Calculated properties

Task: estimate the transition-state theory on r2SCAN+rVV10 result for the reaction O-H* + Ru(tmm)(CO)3 → O-Ru(CO)3(tmm·H)* (Ru(tmm)(CO)3 = tricarbonyl(trimethylenemethane)ruthenium) at a full inhibitor layer of acetic acid (bound by AcOH + OH* → C2H3O2* + H2O; 5.4 per nm²) on amorphous Al2O3 with 7.2×10¹⁴ OH/cm² (10 Pa gas pressure, 1.11 nm² cell) (remark: not checked against measurements; a surface atom is drawn up, over an unknown barrier; from a constrained structure, not a true saddle; one patch of a glass that a learned potential made; the final products' energy is unknown; the reference layer relaxed to a lower form; the slab has a lower form; with estimated vibrations).
Answer: log₁₀ of the net reaction rate per surface site (s⁻¹) at 150 °C, side reactions ignored -42.0, log₁₀ of the net reaction rate per surface site (s⁻¹) at 250 °C, side reactions ignored -34.3 and log₁₀ of the net reaction rate per surface site (s⁻¹) at 350 °C, side reactions ignored -29.0

Task: estimate the r2SCAN + T-matrix and Boltzmann transport result for gallium-site manganese (Mn_Ga) in wurtzite GaN (No. 186) (defect density 1e20 cm-3, -1 charge state, 5 unpaired spins, electron-phonon scattering not included) (remark: this method missed its lab check on dopants that give free carriers; the defect's scattering is probably a little low; leaves out scattering by the defect's spin or reorientation).
Answer: ⟨τ_ph-def⁻¹⟩ at 1 THz 0.043 ns⁻¹, ⟨τ_ph-def⁻¹⟩ at 1.5 THz 0.21 ns⁻¹, ⟨τ_ph-def⁻¹⟩ at 2 THz 0.67 ns⁻¹, ⟨τ_ph-def⁻¹⟩ at 3 THz 3.9 ns⁻¹, ⟨τ_ph-def⁻¹⟩ at 4 THz 23 ns⁻¹ and ⟨τ_ph-def⁻¹⟩ at 6 THz 28 ns⁻¹

Task: estimate the optB88-vdW//rev-vdW-DF2 result for the reaction Ru(acac)3(g) + 15/2 H2(g) → Ru(s) + 6 CO(g) + 9 CH4(g) (acac: acetylacetonate) (remark: this method missed its lab check, putting depositions too far uphill).
Answer: reaction energy (electronic) -0.63 eV, ΔG at 200 °C with each gas at 1 bar -5.65 eV, ΔG at 300 °C with each gas at 1 bar -6.77 eV and ΔG at 400 °C with each gas at 1 bar -7.85 eV

Q: What does r²SCAN give for an In atom (bonded to 6 O; 3.92 Å from the defect) at interstitial H (charge -1; as a hydroxyl; nearest metals Zn at 2.2 Å, Zn at 2.4 Å, Zn at 2.4 Å, Zn at 2.4 Å and Zn at 2.4 Å) in amorphous ternary oxide containing indium and zinc in a mole ratio of 1 to 3 (remark: such values missed their lab check, which had only other elements; a learned potential made the glass; it may ionize in a larger cell; metals trap two of the electrons, and in HSE06 such forms are almost never as stable as charge +1)?
A: The ¹¹⁵In NQCC (C_Q) is 142 MHz and the asymmetry η_Q of the quadrupole coupling tensor is 0.65.